Calculated properties

- NbW3Mo2 in Imma: rev-vdW-DF2 (remark: doubtful: it includes the strain energy of another functional's geometry) formation energy -0.06 eV per atom
- double perovskite Ba2CdWO6: hybrid DFT (HSE06) calculated widest gap near the Fermi level 4.638 eV, calculated gap between filled and empty levels 4.638 eV
- Ba2ScTaO6 in #123, neutral V_Ba, 30-atom host supercell: DFT (r2SCAN) mean outward shift of the defect site's first shell of neighbours 0.071 Å, largest shift of a host atom 0.145 Å
- Sc2Mn3Ge(10-10) surface in #194, slab thickness = 4.2 Å: MACE-MPA-0 (machine-learned potential) surface energy 1.61 J/m²
- Na2LiIrCl6 in #146, neutral V_Cl (site 1 of 2), 40-atom host supercell: DFT (r2SCAN) mean outward shift of the defect site's first shell of neighbours 0.080 Å, largest shift of a host atom 0.311 Å
- ScPdNi2 in #123: EV93 density of states within about 0.4 eV of the Fermi level 0.832 states/eV per atom, largest spin moment on one atom 0.275 μB
- TaNb4Mo5 in P4/mmm: r2SCAN+SOC (remark: doubtful: it includes the strain energy of another functional's geometry) formation energy -0.15 eV per atom
- WC-type MoC, Hf_Mo, 1 out of 18: hybrid DFT (HSE06) substitution energy 0.91 eV